Cu$_{3}$Fr$_{3}$As$_{2}$ [#166] by vdW-DF-cx → theoretical largest energy gap near the Fermi level 1.100 eV, theoretical E$_{LUMO}$ − E$_{HOMO}$ 1.100 eV
AgLaSrSTe$_{2}$(0 1 0) [#63], 14.4 Å thick layer by HSE → theoretical E$_{g}$^dir 1.766 eV
CdCu$_{2}$GeSe$_{2}$Te$_{2}$ [#5], Si substitutional on Ge, 1 in every 4 substituted by HSE → theoretical largest energy gap near the Fermi level 0.873 eV, theoretical E$_{LUMO}$ − E$_{HOMO}$ 0.873 eV
Zn$_{3}$CdSe$_{2}$Te$_{2}$(0 1 0) [#8], 4.2 Å thick layer by r²SCAN → valence band maximum below the vacuum level 6.02 eV
Al$_{4}$Co$_{5}$Mn [#123], neutral missing Al atom (site 1 of 2), vs. pure elements, 40 atoms/cell by r²SCAN → E$_{form}$ 4.00 eV
Mo$_{6}$Nb$_{2}$Ti(0 1 0) [#2], 13.3 Å thick layer by GGA-PBEsol → WF 4.55 eV
W$_{4}$VO$_{12}$ [#139], neutral vanadium antisite on the W site, vs. pure elements, 34 atoms/cell by r²SCAN (remark: doubtful) → E$_{form}$ -1.31 eV
ScLa$_{2}$Te$_{2}$S$_{2}$(1 0 0) [#139], 7.2 Å thick layer by GGA-PBEsol → γ$_{surf}$ 0.60 J/m²
Ga$_{2}$Zn$_{2}$Au$_{5}$ [#12] by MACE-MPA-0 (machine-learned potential) (remark: without LO-TO splitting) → highest Γ-point phonon frequency 167 cm^-1
AlCuY [#189] by AM05 → theoretical band gap 0.00 eV
ZnCu$_{2}$IrSc$_{4}$ [#166] by rev-vdW-DF2 → N(E) within ~0.2 eV of E$_{F}$ 0.695 states/eV per atom
GaZn$_{3}$La$_{4}$ [#166] by HSE → N(E) within ~0.4 eV of E$_{F}$ 0.787 states/eV per atom, polycrystalline shear modulus in the Voigt-Reuss-Hill approximation 27.25 GPa, aggregate Young's modulus Y (VRH) 68.70 GPa, elastic stiffness coefficient c$_{11}$ 90.11 GPa, elastic stiffness coefficient c$_{12}$ 29.58 GPa, elastic stiffness coefficient c$_{13}$ 24.11 GPa
Mn2FeGa [Fm-3m], (110) surface, 8.2 Å film by SOGGA (remark: doubtful: it includes the strain energy of another functional's geometry) → γ$_{surf}$ 2.36 J/m²
ordered Sn$_{0.5}$Ge$_{0.5}$O$_{2}$ [#65] by rigid-ion Morse (force field) → volume per atom 10.6 A^3/atom
SrPdAuGa2 [Cmme], neutral Pd-on-Ga antisite (4-fold site), 30-atom cell by rev-vdW-DF2 → N(E) within ~0.4 eV of E$_{F}$ 0.497 states/eV per atom
Al$_{6}$Rh$_{5}$Ru(0 0 1) [#71], 18.9 Å thick layer by DFT-LDA (remark: doubtful: it includes the strain energy of another functional's geometry) → γ$_{surf}$ 2.40 J/m²
Al$_{3}$AgLa$_{3}$Ge$_{2}$ [#157], neutral interstitial Al, 27-atom simulation cell by r²SCAN → N(E) within ~0.4 eV of E$_{F}$ 0.452 states/eV per atom
ordered In$_{0.5}$Ga$_{0.5}$P(11$\bar{2}$0) [#166], 9.9 Å thick layer by WC (remark: doubtful: it includes the strain energy of another functional's geometry) → γ$_{surf}$ 0.74 J/m²
PtCoFe [#187] by GGA-PBEsol → bulk modulus K 233 GPa
awaruite (FeNi$_{3}$), Au substitutional on Fe, 1 in every 8 substituted by GGA-PBEsol → N(E) within ~0.4 eV of E$_{F}$ 0.864 states/eV per atom, spin polarisation near the Fermi level -55.09 %, total spin magnetic moment of the cell 34.33 Bohr magnetons, maximum atom-resolved spin moment 2.902 Bohr magnetons
Ga$_{2}$Pd$_{3}$Mg$_{3}$(1 1 0) [#63], 7.7 Å thick layer by r2SCAN+rVV10 → N(E) within ~0.2 eV of E$_{F}$ 0.396 states/eV per atom
ordered Sn$_{0.2}$Si$_{0.8}$ [#74], neutral interstitial Si, 50-atom simulation cell by PBEsol0 → maximum atom-resolved spin moment 0.009 Bohr magnetons
RuIn3 [P42/mnm], (100) surface, 7.0 Å film by r2SCAN+rVV10 (remark: doubtful) → WF 4.12 eV
Mg$_{4}$Se$_{2}$I$_{3}$Br [#8] by r2SCAN+D3(BJ) → volume per atom 27.3 A^3/atom